First-principles data

Calculations on the (101) surface of Hf3FeRh2 (P4/mmm) (11.9 Å film) with GGA-PBEsol yield a mean distance to the closest neighbouring atom of 2.619 Å, a film thickness (nucleus to nucleus) of 10.78 Å and a shortest interatomic distance of 2.429 Å.

Calculations on NiGeO3 (R-3) with HSE06 yield a formation energy of -1.6 eV per atom.

Calculations on Bi3As5Se12 (No. 6) with GGA-PBEsol (remark: doubtful: the cell and its end members may not have kept one structure) yield an alloy formation enthalpy from the Pnma parent compounds Bi2Se3 and As2Se3 of 28.02 meV per atom.

With B1WC, we obtain for tavorite-type HFeSO5 (C2/c) (remark: not the ground state) a calculated maximum gap around the Fermi energy of 2.181 eV, a calculated energy gap between occupied and unoccupied states of 2.181 eV and a maximum spin magnetic moment on a single atom of 4.240 μ_B. Experimentally, HFeSO5 (Pnma) has an ordered moment of 4.55 μB (for Fe, 4.2 K, neutron powder diffraction).

With optB88-vdW, we obtain for the La2Rh2Zn (001) surface (No. 15) (7.7 Å thick layer) a DOS within ~0.2 eV of EF of 0.576 states/eV per atom.

Calculations on Va_Cs^{×} in Cs2Li2ZrSe4 (No. 21) (36-atom cell, chemical potentials of the pure elements) with r²SCAN yield a formation energy of 3.8 eV.

With GGA-PBEsol, we obtain for Zn6SeTe5 (No. 25) a calculated maximum gap around the Fermi energy of 1.029 eV and a calculated energy gap between occupied and unoccupied states of 1.029 eV.

With r²SCAN, we obtain for SrWO4 (C2/c) a calculated maximum gap around the Fermi energy of 4.964 eV and a calculated energy gap between occupied and unoccupied states of 4.964 eV.